DFT results

PBEsol run on rhombohedral In3GaAsSb3 (R3m, no. 160) finished: formation energy per atom = -0.09 eV per atom
r²SCAN run on triclinic Cu2AlGaSSe3 (P1, no. 1) finished: formation energy per atom = -0.71 eV per atom
HSE06 run on rhombohedral SrB2S4 (R-3, no. 148) finished: formation energy per atom = -1.02 eV per atom
r²SCAN run on hexagonal Y3Pt2Ni3 (P-62m, no. 189) finished: formation energy per atom = -0.76 eV per atom
MACE-MPA-0 (machine-learned potential) run on tetragonal CsNaZn2P2 (P4mm, no. 99) finished: formation energy per atom = -0.39 eV per atom
PBEsol run on monoclinic CoPtSi2 (P2_1, no. 4) finished: formation energy per atom = -0.53 eV per atom
PET-OMAD-S (machine-learned potential) run on cubic SbSe2 (Pa-3, no. 205) (remark: doubtful: it includes the strain energy of another functional's geometry) finished: formation energy per atom = 0.00 eV per atom
HSE06 run on InGa5P2Bi4 (P3m1) (remark: doubtful: it includes the strain energy of another functional's geometry) finished: formation energy per atom = -0.04 eV per atom